DFT results

ωB97M-V//ωB97X-D3(BJ) predicts that the gas-phase dissociative electron attachment e⁻ + GeCl2I2 → GeCl2I + I⁻ (remark: not checked against measurements) has an Eth (thermochemical, 0 K) of -0.60 eV.
r²SCAN+rVV10//rev-vdW-DF2 predicts that breakdown of SiH2CH2CHCH2 already adsorbed on Co/Si-terminated CoSi2(110) into CH2CHCH2* and SiH2* (remark: the same calculation in rev-vdW-DF2 missed its lab check; the barrier may be too low, as DFT didn't follow the whole path; a much lower path may exist) has an activation energy (Ea) relative to the adsorbed reactant state of 1.15 eV.
transition-state theory on PBEsol predicts that a single Rh adatom at an A-type step on Rh(111) with Cu in every other edge site (remark: the same calculation in r2SCAN+rVV10 missed its lab check on barriers; the added element's arrangement is assumed) has a downhill hop rate across the step edge, per path, 25 °C of 9.9e-06 s⁻¹, a downhill hop rate across the step edge, per path, 100 °C of 0.029 s⁻¹, a downhill hop rate across the step edge, per path, 250 °C of 260 s⁻¹ and a downhill hop rate across the step edge, per path, 400 °C of 41000 s⁻¹.
PBE0-D3(BJ)//ωB97X-D3(BJ) gives the gas-phase dissociative ionization e⁻ + 1-C4H8 → allyl + CH3⁺ + 2 e⁻ (parent molecule: 1-butene, allyl: allyl radical) an Eth (thermochemical, 0 K) of 13.04 eV.
r²SCAN-D4//ωB97X-D3(BJ) predicts that the gas-phase dissociation AlCl(OMe) → AlCl + OCH3 (remark: not checked against measurements) has a dissociation energy at 0 K of 2.93 eV.
DLPNO-CCSD(T)/CBS//B3LYP-D4 plus ωB97M-V/SMD solvation predicts that the conversion of Ga(OH)2(OGaF(OH)(H2O))(H2O) into GaF2(OH)(H2O) and Ga(OH)3(H2O) by reaction with HF in water (undissociated molecules at 1 mol/L in pure water, no explicit solvent) (remark: checked against only a few measurements; the continuum hydrates HF too weakly) has a reaction free energy at 25 °C of -1.2 kJ/mol.
HSE gives P21/c HfO2 doped with 6.25% Si on cation sites, the dopants filling adjacent cation planes in turn perpendicular to the b axis of the polar phase (stress-free, Hf30Si2O64 cell) a mean strain-clamped static permittivity, electronic plus ionic of 16.7, a minimum principal static dielectric constant (clamped, constant strain) of 14.2, an intermediate principal value of the clamped static dielectric tensor of 17.0 and a largest principal static εr at constant strain of 19.0.
r²SCAN+rVV10 predicts that a Pca2_1 Hf0.5Zr0.5O2 (001) slab in vacuum (6 cation layers) (polar axis c, Hf and Zr in alternate planes, with 1 × (O²⁻ added on the positive face and O²⁻ taken off on the negative face) per 26 Å² cell, faces named by its polarization as cut) (remark: not checked against measurements; the film left that phase as it relaxed, and what it became depends on the search) has an average bond length d_avg of O coordinated to 2 metal atoms at the surface with negative polarization charge of 2.03 Å, an avg. O Bader charge (bound to 2 cations, negative polar face) of -1.28 e, an average bond length d_avg of O coordinated to 3 metal atoms at the surface with negative polarization charge of 2.05 Å, an avg. O Bader charge (bound to 3 cations, negative polar face) of -1.27 e, an average bond length d_avg of O coordinated to 4 metal atoms at the surface with negative polarization charge of 2.24 Å and an avg. O Bader charge (bound to 4 cations, negative polar face) of -1.37 e.
HSE06 on r²SCAN geometries predicts that Cl-doped In2O3 (Ia-3, 9.5×10²⁰ cm⁻³, 2.08% of O sites substituted) (periodic array of neutral dopants, at the undoped r2SCAN lattice, no spin-orbit coupling) (remark: not checked against measurements) has a Fermi level position above the conduction band edge of the undoped host in the rigid-band approximation (RBA) at the same electron count of 1.201 eV and a Fermi-level density of states N(EF) for the same number of electrons in rigid host bands of 1.5e+21 per eV per cm³.
PBEsol + Boltzmann transport with a constant relaxation time predicts that sylvanite AgAuTe4 (r2SCAN structure, axes b < a < c) (remark: the same calculation in r2SCAN missed its lab check on Hall coefficients for a constant mean free path; without dispersion, so weakly bound layers or chains may lie too far apart; its Fermi surface is small, so slight doping could change this greatly; it has a gap, or nearly one, in some functional, so may be no metal; so anisotropic that a polycrystal's value can lie far from the mean) has a direction-averaged ordinary low-field Hall coefficient RH at 295 K (negative for electrons) of -8.02 ×10⁻¹⁰ m³/C.
harmonic transition-state theory on optB88-vdW//rev-vdW-DF2 gives the reaction cyclo[BBB]* → BBB* on Mo(110) (remark: the same calculation in rev-vdW-DF2 missed its lab check on barriers) a log10(kf/s⁻¹) at 200 °C of 12.1, a log10(kf/s⁻¹) at 300 °C of 12.3, a log10(kf/s⁻¹) at 400 °C of 12.4 and a log10 of the reverse rate coefficient in s⁻¹ at 300 °C of 4.3.
r²SCAN ΔSCF on r²SCAN+rVV10 geometries gives a C atom (in C3H8N; bonded to 3 H and N) of the adsorbed product of the step Hf(NEtMe)4 → Hf(NEtMe)3* + NEtMe* on bare monoclinic ZrO2(-111) (coverage 0.75 per nm²) (remark: its lab check passed, but had no case like this; the product may have lower forms) a C 1s BE (vs. E_vac of the adsorbate-free surface, one-point calibration to experiment) of 290.05 eV.
r²SCAN+rVV10 gives one Ag atom on free-standing monolayer 1T-PtS2 with one S vacancy in the upper face (where it lands from above) (remark: this method missed its lab check) a height above the mid-plane of the sheet of 1.72 Å.
scalar-relativistic r²SCAN predicts that an isolated pair of neutral Ne and Xe atoms (lowest electronic state found, positive if the Xe end is positive) has a μ at 3 Å separation of -0.14 D and a μ at 3.25 Å separation of -0.06 D.
rev-vdW-DF2 gives *SiF2 → *SiF + *F on Mo3Si(110) (Si-terminated) (remark: not checked against measurements) a ΔrE for separately adsorbed species of 0.15 eV.
GGA-PBEsol predicts that Co on Nb's site next to a vacancy of Nb in Nb (space group Im-3m) (in the lowest form on its migration path) has a site-projected magnetic moment at the solute, μ_solute of 0.0 Bohr magnetons and a defect-induced change in total magnetic moment of 0.0 Bohr magnetons.
HSE gives a Zn vacancy with added 2 H near the interface of amorphous Al2O3 on amorphous InGaZn4O7 (2.4 Å into the amorphous InGaZn4O7 from interface 1) (remark: one site in one model; includes a wider rearrangement of the stack; not checked against measurements) a binding energy of 2 H relative to free atoms (positive = bound), in charge state 0 before and after of 10.39 eV, a total energy gain from adding 2 free H atoms, with the Fermi level at the top of the valence band of amorphous InGaZn4O7 of 10.68 eV, a −ΔE for the capture of 2 free H atoms, EF at midgap of a-InGaZn4O7 of 9.21 eV and a total binding energy with respect to 2 isolated H atoms (positive = stable), Fermi level at the a-InGaZn4O7 conduction band edge of 6.74 eV.
r²SCAN+SOC gives CrB-type NbB (space group Cmcm) (remark: not checked against measurements) an areal ballistic conductance for transport normal to the (111) plane of 0.498 ×10¹⁵ S/m² and a ballistic conductance per area, mean over all planes of 0.515 ×10¹⁵ S/m².
RPBE-D3(0) on r²SCAN+rVV10 geometries predicts that Ne/1H-MoSe2 (one Ne atom, pristine free-standing monolayer) (remark: r2SCAN+rVV10 missed its lab check on the few such cases measured) has an E(physisorbed system) − E(clean surface) − E(free adsorbate) of -0.038 eV and a relative energy ΔE at the minimum within the pore (free-gas reference) of 7.12 eV.
harmonic transition-state theory on rev-vdW-DF2 gives the reaction AlH(iPr-amd)* → AlH* + iPr-amd* on Al/Co-terminated CoAl(110) (iPr-amd: N,N'-diisopropylacetamidinate) (remark: this method missed its lab check on barriers; a much lower path may exist; DFT didn't follow the whole path) a log10(kf/s⁻¹) at 200 °C of -14.8, a log10(kf/s⁻¹) at 300 °C of -10.4, a log10(kf/s⁻¹) at 400 °C of -7.4 and a log10(k_rev/s⁻¹) at 300 °C, per site at unit coverages of 1.4.
binary-encounter-Bethe (BEB) theory on Hartree-Fock orbitals with an ωB97M-V threshold predicts that gaseous CoCl2 (name: cobalt dichloride) (remark: not checked against measurements; Hartree-Fock's electronic state may differ from DFT's) has a Maxwellian-averaged ionization rate coefficient at an electron temperature of 2 eV of 1.6e-16 m³/s, a Maxwellian-averaged ionization rate coefficient at an electron temperature of 3 eV of 1.6e-15 m³/s, a Maxwellian-averaged ionization rate coefficient at an electron temperature of 5 eV of 1.1e-14 m³/s and a Maxwellian-averaged ionization rate coefficient at an electron temperature of 10 eV of 6.2e-14 m³/s.
PBEsol with a finer k-mesh on r²SCAN+rVV10 geometries predicts that a shorted capacitor of wurtzite AlN (0001) between Pt(111) electrodes (8 cation planes thick, fcc Pt strained to fit the film, abrupt single-domain model) (remark: the same calculation in r2SCAN+rVV10 missed its lab check; an electrode reconstructed; includes any change in the interface's bonding) has an electron barrier with polarization pointing away from the electrode minus that with it pointing toward the electrode of 0.00 eV.
r²SCAN+SOC gives tetragonal CaRh2Si2 (calcium rhodium silicide) (space group I4/mmm) (r2SCAN structure) a ρλ along the a axis at constant λ of 18.9 ×10⁻¹⁶ Ω m², a resistivity–mean free path product for transport along c, constant-λ approximation of 13.3 ×10⁻¹⁶ Ω m² and a resistivity-mean free path product ρλ in the constant-λ approximation (from the orientationally averaged conductivity) of 16.6 ×10⁻¹⁶ Ω m².
r²SCAN+rVV10//rev-vdW-DF2 gives SiH3SiH dissociation into SiH3 and SiH on the Si-terminated (011) surface of IrSi (lattice axes b < a < c) (remark: the same calculation in rev-vdW-DF2 missed its lab check) an activation energy (Ea) relative to the adsorbed reactant state of 0.55 eV.